Br8IRe3 (space group Cm) was studied in r2SCAN+rVV10, where its nearest-neighbour Re–Br distance equals 2.41 Å and its nearest-neighbour Re–I distance equals 2.73 Å. pyroxene Ge2MnO6Sr was studied in r2SCAN+U, where its C46 equals -1.3 GPa. Within r²SCAN, Y2Ru5B4 (space group Fmmm) is found to have a bare Drude plasma energy of 3.24 eV, a lowest unscreened intraband plasma energy over electric-field directions of 2.71 eV, a position of the lowest plasmon resonance of 19.66 eV, a solar absorptance of an opaque sample of 43 %, a visible transmittance T_vis at a film thickness of 10 nm of 34 % and a width of the photon-energy range with hyperbolic dispersion of 0.00 eV. Ba3Cu2Er2O10Pt (space group C2/m) was studied in r²SCAN, where its electron effective mass for density of states calculations equals 23 m₀, its electron effective density of states (Nc) at room temperature equals 2.7e+21 per cm³, its energy separation to the next conduction band of the same spin equals 1.18 eV, its effective hole mass equals 6.8 m₀, its valence-band density-of-states effective mass equals 5.9 m₀ and its effective density of states at the valence band edge at room temperature equals 3.6e+20 per cm³. HfK2SnTe4 (space group P2/m) was studied in r2SCAN+rVV10, where its hull distance equals 0.0 meV/atom, its E_coh equals 3.71 eV per atom, its volumetric mass density equals 5.45 g/cm³ and its E_form (SOC) equals -0.947 eV per atom. CaIrPdGa2 (space group P4/nmm) was studied in r²SCAN, where its interband ε_2 at 0.5 eV equals 76, its interband ε_2 at 0.75 eV equals 79, its interband ε_2 at 1 eV equals 40, its interband ε_2 at 1.25 eV equals 28, its interband ε_2 at 1.5 eV equals 20 and its interband ε_2 at 2 eV equals 17. Within r²SCAN, Al2Ni (space group I4/mcm) is found to have a bare Drude plasma energy of 6.99 eV, a lowest unscreened intraband plasma energy over electric-field directions of 5.42 eV, a position of the lowest plasmon resonance of 17.75 eV, a −ε′/ε″ (633 nm) of 0.80, a solar absorptance of an opaque sample of 31 % and a visible transmittance T_vis at a film thickness of 10 nm of 34 %. Fr2I6Pt (space group Fm-3m) was studied in r2SCAN+rVV10, where its nearest-neighbour Pt–I distance equals 2.70 Å and its nearest-neighbour Fr–I distance equals 4.04 Å. Within HSE, Cl4Fr2Mn (space group I4/mmm) is found to have a largest unsigned sphere-projected magnetic moment among manganese sites of 4.48 Bohr magnetons. Within r²SCAN, C2NV6 (space group P-3m1) is found to have a heat of formation of -0.75 eV per atom. AgBaBr4Cs (space group P2_1/m) was studied in HSE, where its theoretical E_g (direct) equals 4.20 eV and its theoretical band-gap energy (incl. SOC) equals 4.12 eV. HfRuGa (space group P-62m) was studied in r²SCAN, where its density of states at the Fermi energy including spin-orbit interaction equals 0.66 per eV per atom.